| Compound | System | Functional | Remark | Log10 of the equilibrium fractional coverage by the intact molecule, ignoring reactions (250 °C) |
|---|---|---|---|---|
| a-SiO2 (4.1 OH/nm²) | bis(tert-butylimido)bis(dimethylamido)molybdenum adsorbed on a full inhibitor layer of bis(dimethylamino)dimethylsilane (bound by SiMe2(NMe2)2 + H* → SiC4H12N* + C2H7N; 2.1 per nm²), less one molecule per cell,, A = 1.45 nm², P = 10 Pa | transition-state theory on r2SCAN+rVV10 | not checked against measurements; one patch of a glass that a learned potential made; the reference layer relaxed to a lower form; the slab has a lower form; with estimated vibrations | -8.2 |
| NH2/NH-terminated amorphous Si3N4 (4.3 NH2/nm², 4.3 NH/nm²) | dicarbonyl(cyclopentadienyl)(ethyl)ruthenium adsorbed, A = 1.16 nm², P = 10 Pa | transition-state theory on rev-vdW-DF2//r2SCAN+rVV10 | not checked against measurements; one patch of a glass that a learned potential made; the slab has a lower form | -7.8 |
| clean W(110) surface | trimethylaluminium adsorbed on a full inhibitor layer of (dimethylamino)trimethylsilane (bound by SiMe3(NMe2) → SiC5H14N* + ½ H2; 2.0 per nm²), A = 1.48 nm², P = 10 Pa | transition-state theory on r2SCAN+rVV10 | not checked against measurements; with estimated vibrations | -7.5 |
| a-Al2O3 (7.2 OH/nm²) | pivalic acid adsorbed, A = 1.11 nm², P = 10 Pa | transition-state theory on optB88-vdW//r2SCAN+rVV10 | not checked against measurements; includes a surface proton's move; one patch of a glass that a learned potential made; the slab has a lower form | -0.2 |